We ran r²SCAN on the Li_{Cr} defect in C15 Cr₂Ta (1 in 16) and found that its mean density of states in a window of roughly ±0.4 eV centred on EF is 0.740 states/eV per atom.

We ran rVV10 on the W_{Mo} defect in MoTaS₃Te (P2/m) (1 in 4) and found that its mean density of states in a window of roughly ±0.4 eV centred on EF is 0.504 states/eV per atom.

We ran r²SCAN on IrNi2AgO6 (R3) (remark: doubtful) and found that its mean density of states in a window of roughly ±0.4 eV centred on EF is 0.564 states/eV per atom, its spin polarisation in the vicinity of the Fermi level is 5.32 % and its largest local magnetic moment (spin contribution) is 1.437 μ_B.

When a neutral Pd vacancy (site 1 of 4) in Pt2Pd8Sn (P-1) (33-atom cell) is calculated with SOGGA11, the mean density of states in a window of roughly ±0.4 eV centred on EF is 1.144 states/eV per atom.

When In₆NiCuPd₄ (I4/mmm) is calculated with HSEsol, the mean density of states in a window of roughly ±0.4 eV centred on EF is 0.222 states/eV per atom and the ΔE_mix vs. P4/mmm Pd₂CuIn₃ and P4/mmm Pd₂NiIn₃ is -0.806 meV per atom.

We ran r²SCAN on the V_{Cu}⁰ defect in Cu₂Pt₃ (P4/m) (30-atom cell) and found that its mean density of states in a window of roughly ±0.4 eV centred on EF is 0.886 states/eV per atom.

When Ti2Al (I4/mmm) is calculated with r2SCAN-L, the mean density of states in a window of roughly ±0.4 eV centred on EF is 0.846 states/eV per atom.

When the Oᵢ⁰ defect in ordered Ge₀.₅Si₆.₅C (Cm) (32-atom cell) is calculated with GFN1-xTB (tight binding), the mean density of states in a window of roughly ±0.4 eV centred on EF is 0.151 states/eV per atom.

When the Pb_{Bi} defect (8-fold site) in Bi₅La₃Mg (P6₃/mcm) (1 in 20) is calculated with r2SCAN+rVV10, the mean density of states in a window of roughly ±0.4 eV centred on EF is 0.539 states/eV per atom.

When the V_{Mg}⁰ defect in SnAg₃Mg₃ (P6₃/m) (28-atom cell) is calculated with MS1, the mean density of states in a window of roughly ±0.4 eV centred on EF is 0.294 states/eV per atom.

We ran r2SCAN+D3(BJ) on TaZrSeTe₃ (P3m1) and found that its mean density of states in a window of roughly ±0.4 eV centred on EF is 0.407 states/eV per atom.

We ran HSE on the Ni_{Pt} defect (site 1 of 3) in Al₃Pt₄La₂Si (P-4m2) (1 in 16) and found that its mean density of states in a window of roughly ±0.4 eV centred on EF is 0.483 states/eV per atom.

When Ta substituting for W (site 1 of 3) in NbW3Se6Te2 (Pm) (1 in 6) is calculated with rMS-RPBEl, the mean density of states in a window of roughly ±0.4 eV centred on EF is 0.446 states/eV per atom.

We ran GGA-PBEsol on the Oᵢ⁰ defect in NiAgTe₂ (R-3m) (28-atom cell) (remark: doubtful: the cell isn't fully relaxed) and found that its mean density of states in a window of roughly ±0.4 eV centred on EF is 0.516 states/eV per atom.

We ran GGA-PBEsol on Zr5C3N2 (C2/m) and found that its mean density of states in a window of roughly ±0.4 eV centred on EF is 0.238 states/eV per atom.

We ran HSE on In substituting for Co in C15 TiCo2 (Fd-3m) (1 in 16) and found that its mean density of states in a window of roughly ±0.4 eV centred on EF is 0.474 states/eV per atom, its spin polarisation in the vicinity of the Fermi level is 4.40 %, its net spin magnetic moment per cell is 13.79 μ_B and its largest local magnetic moment (spin contribution) is 1.823 μ_B.

When the V_{S}⁰ defect (site 3 of 7) in Mo₃TiS₇Se (Pm) (24-atom cell) is calculated with GFN1-xTB (tight binding) (remark: doubtful: it relaxed to a cell whose proportions differ from the given one's by over 8%), the mean density of states in a window of roughly ±0.4 eV centred on EF is 0.485 states/eV per atom.

When Hf2FeIr (Fm-3m) is calculated with GGA-PBEsol, the mean density of states in a window of roughly ±0.4 eV centred on EF is 0.553 states/eV per atom, the spin polarisation in the vicinity of the Fermi level is 39.95 % and the largest local magnetic moment (spin contribution) is 1.209 μ_B.

We ran HSE on the Al_{Ti} defect (6-fold site) in Ti₃C₂Si (P6₃/mmc) (1 in 24) and found that its mean density of states in a window of roughly ±0.4 eV centred on EF is 0.245 states/eV per atom.

When Ti2PdIn (P4/mmm) is calculated with HSE, the mean density of states in a window of roughly ±0.4 eV centred on EF is 0.853 states/eV per atom.

When W₄MoNbCN₅ (Pm) is calculated with HSE (remark: doubtful: this method may have relaxed the cell to another structure than the given one), the mean density of states in a window of roughly ±0.4 eV centred on EF is 0.302 states/eV per atom and the ΔE_mix vs. Pm NbW₅CN₅ and Pm NbMo₅CN₅ is -13.93 meV per atom.

When the P_{Te} defect in BiYLaTe (R3m) (1 in 7) is calculated with rMS-RPBEl, the mean density of states in a window of roughly ±0.4 eV centred on EF is 0.411 states/eV per atom.

We ran HSE12 on BaPt4In6 (I-42m) and found that its mean density of states in a window of roughly ±0.4 eV centred on EF is 0.258 states/eV per atom.

When As substituting for Se (site 2 of 2) in In4S3Se3 (C2) (1 in 9) is calculated with GGA-PBEsol, the mean density of states in a window of roughly ±0.4 eV centred on EF is 0.303 states/eV per atom.

We ran rev-vdW-DF2 on Zn₃CuRh₄ (I4/mmm) and found that its mean density of states in a window of roughly ±0.4 eV centred on EF is 1.109 states/eV per atom.

When YCu3Al2 (Cmmm) is calculated with r2SCAN+SOC, the mean density of states in a window of roughly ±0.4 eV centred on EF is 0.374 states/eV per atom.

We ran r2SCAN+SOC on the Ga_{Si} defect (6-fold site) in Sc₃Si₅ (P31m) (1 in 15) and found that its mean density of states in a window of roughly ±0.4 eV centred on EF is 0.324 states/eV per atom.

When the Alᵢ⁰ defect in Al₂Mo₃Nb₃C₄ (P3m1) (48-atom cell) is calculated with HSE (remark: doubtful: the cells may differ in a second way, such as a distortion that only some of them made, so their differences needn't come from the stated change), the mean density of states in a window of roughly ±0.4 eV centred on EF is 0.414 states/eV per atom.

When Bi₂CoLa₄ (Cmmm) is calculated with HSE, the mean density of states in a window of roughly ±0.4 eV centred on EF is 0.541 states/eV per atom, the Voigt–Reuss–Hill shear modulus is 17.14 GPa, the Hill-averaged Young's modulus is 45.65 GPa, the Poisson's ratio (Voigt–Reuss–Hill average) is 0.332, the speed of sound (longitudinal, polycrystalline) is 2.919 km s⁻¹ and the isotropic aggregate VS is 1.465 km s⁻¹.

We ran SOGGA on the B_{Si} defect in cadmium silicon diarsenide (P-4m2) (1 in 8) and found that its mean density of states in a window of roughly ±0.4 eV centred on EF is 0.244 states/eV per atom.

When ZrY₄Si₃ (P-31m) is calculated with rVV10, the mean density of states in a window of roughly ±0.4 eV centred on EF is 0.781 states/eV per atom.

When the Mg_{Mn} defect (site 1 of 2) in CoFeMn₂N₄ (I-4) (1 in 8) is calculated with r²SCAN, the mean density of states in a window of roughly ±0.4 eV centred on EF is 0.618 states/eV per atom.